platinum silicide Pt₂Si (I4/mmm), Siᵢ center; r²SCAN (remark: not checked against measurements); migration volume in the basal plane: 6.5 Å^3; harmonic TST attempt frequency (Vineyard) for basal-plane hops: 0.32 THz; magnitude of the imaginary frequency at the saddle point for basal-plane migration: 1.3 THz
gas-phase bond cleavage in InHCl⁻ yielding InH + Cl⁻; ωB97M-V//ωB97X-D3(BJ) (remark: not checked against measurements); energy change on dissociation at 0 K: 1.32 eV
non-crystalline InGaZnO₄ formed by cooling at 270 kelvin per picosecond, O atom (neighbours Ga at 1.89 Å (which has 4 O), Ga at 1.91 Å (4 O), Ga at 1.98 Å (4 O); 1.68 Å from the defect) at an O vacancy (charge +2; the missing O was bonded to 1 In and 2 Ga; nearest metals Ga at 1.6 Å, Ga at 2.1 Å, In at 2.3 Å, In at 3.3 Å and Zn at 3.6 Å); LAK on r2SCAN geometries (remark: such values missed their lab check; a learned potential made the glass; includes a lasting rearrangement of the glass); ¹⁷O quadrupolar coupling constant C_Q: 5.87 MHz; EFG tensor asymmetry: 0.49
hydroxylated (1̄11) surface of monoclinic ZrO₂, with 4.5 bridging OH groups per nm², reaction [C5H13O2Si]* + Hf(NMe2)4 → NMe2* + [C5H13O2Si]Hf(NMe2)3* (Hf(NMe2)4 = tetrakis(dimethylamido)hafnium) at a full inhibitor layer of trimethoxy(propyl)silane (bound by Si(nPr)(OMe)3 + H* → SiC5H13O2* + CH4O; 2.3 per nm²), slab cell with a surface area of 1.33 nm²; rev-vdW-DF2//r2SCAN+rVV10 (remark: not checked against measurements; from a constrained structure, not a true saddle); E_TS − E(separated reactants): 3.61 eV; activation barrier relative to the adsorbed state: 4.14 eV